Computed values

[mBEEF] Ni2GaSnAl (P2_1/m, no. 11) (remark: doubtful: it includes the strain energy of another functional's geometry): heat of formation = -0.45 eV per atom